Simulation summary

We ran PET-OMat-S (machine-learned potential) on Fe2Pt3Ni3 (space group Pmmm) (remark: without LO-TO splitting) and found that its highest Γ-point phonon frequency is 264 cm^-1.